[r2SCAN+rVV10] ZrSbSe [C2/m]: incompressibility = 91 GPa
[r²SCAN] trigonal Rb₂GeF₆ (rubidium hexafluorogermanate) [P3̄m1, no. 164]: incompressibility = 30 GPa
[GGA-PBEsol] Ru7B3 [P63mc]: incompressibility = 325 GPa
[r2SCAN+U] Ni6GeO8 [Fm-3m]: incompressibility = 186 GPa
[r²SCAN] monoclinic AlHf₆N₃ [P2₁/m, no. 11]: incompressibility = 167 GPa
[r²SCAN] monoclinic Rb₃PbF₆ [P2₁/c, no. 14]: incompressibility = 30 GPa
[r²SCAN] hexagonal AgCd₃ [P6̄m2, no. 187]: incompressibility = 68 GPa
[r2SCAN+rVV10] trigonal PtCr₂O₈ [P3̄, no. 147]: incompressibility = 32 GPa
[r2SCAN+rVV10] orthorhombic Y₂TiO₅ [Pnma, no. 62]: incompressibility = 151 GPa
[r²SCAN] Cu2MgSiSeS3 [Pmn21]: incompressibility = 76 GPa
[r²SCAN] cubic TbAg₄Cd [F4̄3m, no. 216]: incompressibility = 92 GPa
[r²SCAN] HfNbO4 [C2/m]: incompressibility = 216 GPa